{"formula": "wurtzite AlN", "sg": "P63mc", "case": "Se on N's site, charge 0, spin 1/2, about Cs symmetry, nucleus: Al with 4 N at 1.90 to 1.92 Å and 1 Al at 2.64 Å, 2.64 Å from the atom with the most spin, mean of 2 alike", "xc": "DFT-HSE06", "remark": "the isotropic part lacks core polarization", "principal ²⁷Al hyperfine coupling of smallest magnitude [MHz]": 1.06, "intermediate-magnitude principal value of the ²⁷Al hyperfine tensor [MHz]": 1.17, "largest-magnitude principal value of the ²⁷Al hyperfine tensor [MHz]": 28.6}
{"formula": "theta-Al2O3", "case": "H interstitial defect neighboring a N-for-O substitution (H(i)–N(O)), charge -1, spin 1/2, on the O site with 3 Al at a mean 1.83 Å, about Cs symmetry, nucleus: Al with 6 O at 1.78 to 2.03 Å, 4.69 Å from the atom with the most spin", "xc": "DFT-HSE06", "remark": "this charge is never the stable one; the isotropic part lacks core polarization", "principal ²⁷Al hyperfine coupling of smallest magnitude [MHz]": 72.6, "intermediate-magnitude principal value of the ²⁷Al hyperfine tensor [MHz]": 72.6, "largest-magnitude principal value of the ²⁷Al hyperfine tensor [MHz]": 80.2}